Task: estimate the r2SCAN with semicore states result for a Zn atom (bonded to 4 O at 1.95 to 2.04 Å) in amorphous In-Ga-Zn oxide (In:Ga:Zn = 1:1:2) (defect-free, quenched sample 4) (remark: such values missed their lab check; a learned potential made the glass).
Answer: quadrupole coupling C_Q of ⁶⁷Zn 18.3 MHz

Task: estimate the HSE06 + transition-state theory with r2SCAN prefactors result for O vacancy in low-density a-InGaZnO₄ (density 5.53 g/cm³) (independent structural model 7 with 168 atoms) (remark: a learned potential made the glass; not checked against measurements).
Answer: activation energy of the defect's diffusivity (charge +2, 100 to 400 °C) 1.69 eV and log10 of the diffusivity's Arrhenius prefactor in cm²/s (charge +2, 100 to 400 °C) -0.7

Task: estimate the r2SCAN-D4//ωB97X-D3(BJ) result for the Cl-loss channel forming HfH₂⁻ in DEA to gaseous HfH₂Cl (remark: not checked against measurements).
Answer: thermochemical threshold energy at 0 K 4.92 eV

Task: estimate the PBEsol ΔSCF on r2SCAN+rVV10 geometries result for a surface O atom (bonded to Hf, and to Hf of the adsorbate; 0.3 Å above the adsorbate-free surface's top heavy atom) beside the adsorbed product of the step O-H* + O-Hf(C5H5)(NMe2)2* → (O)2Hf(C5H5)(NMe2)* + HNMe2 (earlier: HfCp(NMe2)3 binds at O-H and loses NMe2 as HNMe2) on hydroxylated m-HfO₂(1̄11) with terminal and bridging OH coverages of 2.3 and 2.3 nm⁻² (adsorbed at an areal density of 0.76/nm²) (remark: its lab check passed, but had no case like this; the product may have lower forms).
Answer: core-level O 1s binding energy (from the vacuum level of the adsorbate-free surface, calibrated to one measured line) 534.17 eV and core-level O 1s binding-energy shift (relative to the substrate's own line) -1.17 eV

Q: What does LAK on r2SCAN geometries give for a Zn atom (bonded to 4 O at 1.91 to 2.07 Å) in amorphous In-Zn mixed oxide with a molar In-to-Zn ratio of 1:5 (pristine, quenched model 2) (remark: such values missed their lab check; a learned potential made the glass)?
A: The quadrupole coupling C_Q of ⁶⁷Zn is 25.1 MHz.

Task: estimate the PBE0-D3(BJ) on r2SCAN+rVV10 geometries result for the reaction Al-O + H2O → Al-OH + H-O of one molecule with one Al-O bond in vitreous Al₃O₃N (one typical 1.79 Å Al–O bond, bonded neighbours: 2 O and 2 N for the target Al, 3 Al for the outgoing O, whose back-bonds lie at 89° and 131° to the bond) (remark: a learned potential made the glass; the attacked bond doesn't fully break).
Answer: calculated gap of the cell at Γ (at the transition state) 5.45 eV and calculated gap of the cell at Γ (in the product) 5.53 eV

Q: What does scalar-relativistic r2SCAN give for a pair of neutral Mg and P atoms in vacuum (lowest electronic state identified)?
A: The highest occupied orbital energy (1.5 Å apart) is -5.22 eV, the highest occupied orbital energy (1.6 Å apart) is -5.29 eV, the highest occupied orbital energy (1.8 Å apart) is -4.78 eV, the highest occupied orbital energy (2 Å apart) is -4.46 eV and the highest occupied orbital energy (2.2 Å apart) is -4.24 eV.

Task: estimate the DFT-HSE06 result for an O vacancy with added 2 Cl near the interface of amorphous SiO2 on amorphous InGaZnO4 (0.8 Å into the amorphous InGaZnO4 from interface 1) (remark: one site in one model; shallow levels aren't counted; includes a wider rearrangement of the stack; its depth differs with its charge).
Answer: stable charge with the Fermi level at the VBM of amorphous InGaZnO4 2 e and stable charge with the Fermi level at the CBM of amorphous InGaZnO4 0.00 e

Task: estimate the LAK + Boltzmann transport with a constant mean free path result for BaPtCd₂ (Cmcm) (crystal structure from r2SCAN, cell edges a, c, b in order of increasing length) (remark: not checked against measurements).
Answer: transverse orbital magnetoresistance Δρ/ρ (averaged over three axes, with field times mean free path at 100 T nm) 3.1 %, transverse orbital magnetoresistance Δρ/ρ (averaged over three axes, with field times mean free path at 1000 T nm) 72 %, longitudinal orbital magnetoresistance Δρ/ρ (averaged over three axes, with field times mean free path at 100 T nm) 1.6 % and longitudinal orbital magnetoresistance Δρ/ρ (averaged over three axes, with field times mean free path at 1000 T nm) 24 %

Q: What does HSE06 on r2SCAN+rVV10 geometries give for magnesium- and tantalum-codoped wurtzite GaN, with 33.3% and 16.7% of cation sites occupied, respectively (stress-free, single Ga₂₄Mg₁₆Ta₈N₄₈ special quasirandom structure, lowest-barrier path found without constraints for polarization reversal in 48 formula units)?
A: The calculated band gap (at the transition state) is 2.71 eV.

Task: estimate the PBEsol on r2SCAN+rVV10 geometries result for a free-standing (100) film of 8 cation layers cut from tetragonal (P42/nmc) ZrO2 (indexed on a 3.6 × 3.6 × 5.2 Å cell, with 3 HF taken up on each face per 37 Å² cell) (remark: not checked against measurements).
Answer: energy of the crystal that it was cut from relative to the bulk monoclinic (P21/c) phase 78.7 meV per cation

Task: estimate the scalar-relativistic LDA result for an isolated pair of neutral He and Y atoms (lowest electronic state found, relative to the separate atoms) (remark: not checked against measurements).
Answer: interaction energy (2.2 Å apart) 0.201 eV, interaction energy (2.4 Å apart) 0.141 eV, interaction energy (2.6 Å apart) 0.100 eV, interaction energy (2.8 Å apart) 0.066 eV, interaction energy (3 Å apart) 0.039 eV and interaction energy (3.25 Å apart) 0.015 eV

Task: estimate the r2SCAN+rVV10//rev-vdW-DF2 result for RuO₃* on Ru(0001) (remark: the same calculation in rev-vdW-DF2 missed its lab check).
Answer: adsorption energy (negative if bound) -5.59 eV and formation energy (against Ru(s), H2O(g) and H2(g)) 1.11 eV

Task: estimate the r2SCAN + T-matrix and Boltzmann transport result for P on Ge's site in rutile GeO2 (P42/mnm) (charge +1, no free-carrier scattering, 1e20 defects/cm³, 300 K, relaxation-time approximation) (remark: this method missed its lab check on dopants that give free carriers; the defect's scattering is probably a little low).
Answer: phonon frequency (below which 50% of the heat is carried) 3.8 THz and phonon mean free path (below which 50% of the heat is carried) 73 nm

Q: What does RPBE//rev-vdW-DF2 give for acetylacetonate dissociation into CH₃C(O)CHC(CH₂)O and H on the Al/Sc-terminated (111) surface of Al₃Sc (acac: acetylacetonate) (remark: not checked against measurements)?
A: The reaction energy (each species adsorbed separately) is 0.20 eV.

Task: estimate the DFT-PBEsol result for zinc blende Al0.75Sc0.25N with Ca on 4.17% of the cation sites and Zr on 4.17% of the cation sites (stress-free, one quasi-random Al32Sc12Zr2Ca2N48 cell) (remark: not checked against measurements).
Answer: energy relative to the wurtzite phase 118.3 meV per formula unit

Task: estimate the RPBE result for ScOs₂ (P6₃/mmc) (remark: not checked against measurements).
Answer: ballistic conductance per area (across the (0001) plane) 0.951 ×10¹⁵ S/m², ballistic conductance per area (across the (10-10) plane) 0.470 ×10¹⁵ S/m², ballistic conductance per area (across the (11-20) plane) 0.478 ×10¹⁵ S/m², ballistic conductance per area (across the (10-11) plane) 0.669 ×10¹⁵ S/m² and ballistic conductance per area (mean over all planes) 0.695 ×10¹⁵ S/m²

Q: What does DFT-HSE06 give for C on O's site next to a vacancy of O in HfZrO4 (Pc) (polar orthorhombic phase, Hf and Zr in alternate (001) planes, charge -1, spin 1/2, on the O site with 1 Hf and 2 Zr at a mean 2.11 Å and the O site with 2 Hf and 2 Zr at a mean 2.19 Å, about C1 symmetry, nucleus: Hf with 6 O at 2.09 to 2.29 Å and 1 C at 2.15 Å, 6.14 Å from the atom with the most spin) (remark: this charge is never the stable one; the isotropic part lacks core polarization)?
A: The principal ¹⁷⁷Hf hyperfine value (smallest in size) is 38.7 MHz, the principal ¹⁷⁷Hf hyperfine value (middle in size) is 39.8 MHz and the principal ¹⁷⁷Hf hyperfine value (largest in size) is 43.6 MHz.

Task: estimate the one-shot HSE06 on r2SCAN+rVV10 orbitals and geometries result for the 4-cation-layer unsupported (101) slab of anatase TiO₂ (space group I41/amd) ((2×1) surface cell of 39 Å², 1 NH₃ adsorbed per side) (remark: not checked against measurements).
Answer: surface energy (mean of both faces, relative to the crystal and free NH3 at 0 K) 0.20 J/m2 and energy change from the bare film (per NH3 taken up, negative if favorable) -0.909 eV

Q: What does rev-vdW-DF2 give for the transition state for diffusion of O into the Ru/Si-terminated CsCl-type RuSi(110) surface (O coverage 1.4 × 10¹⁴ cm⁻², lowest-energy adsorption site ↔ lowest-energy subsurface site no deeper than 2.15 Å)?
A: The largest displacement of a host atom is 1.03 Å and the strain energy of the host lattice is 2.29 eV.

Task: estimate the r2SCAN on r2SCAN+rVV10 geometries result for a surface Ge atom (bonded to 3 Ge, and to B of the adsorbate; 0.3 Å below the adsorbate-free surface's top heavy atom) beside reacted B2H6 (rearranged) on bare Ge(100) in the p(2×2) buckled-dimer reconstruction (adsorbed at an areal density of 0.78/nm²) (remark: other products may be lower).
Answer: Bader charge of Ge (ground state) 0.11 e and Bader charge of Ge (with the core hole, counting its charge) -0.35 e

Q: What does DFT-PBEsol give for zinc blende GaN with As on 8.33% of the anion sites (unstrained Ga₄₈N₄₄As₄ supercell) (remark: not checked against measurements)?
A: The energy relative to the wurtzite phase is 7.8 meV per formula unit.

Q: What does DD-RSH-CAM give for Ca_Sn in inverse spinel Zn₂SnO₄ (P4₁22)?
A: The distance from the Ca atom to its nearest neighbour, O (charge +2) is 2.13 Å, the displacement of the Ca atom from the lattice site (charge +2) is 0.34 Å, the distance from the Ca atom to its nearest neighbour, O (charge +1) is 2.17 Å, the displacement of the Ca atom from the lattice site (charge +1) is 0.26 Å, the distance from the Ca atom to its nearest neighbour, O (charge 0) is 2.19 Å and the displacement of the Ca atom from the lattice site (charge 0) is 0.23 Å.

Task: estimate the optB88-vdW//r2SCAN+rVV10 result for tricarbonyl(1,3-cyclohexadiene)ruthenium adsorbed on amorphous Al₂O₃ with 7.2×10¹⁴ OH/cm² (1.11 nm² surface unit cell) (remark: not checked against measurements; one patch of a glass that a learned potential made; the slab has a lower form).
Answer: molecular adsorption energy (negative if bound) -1.08 eV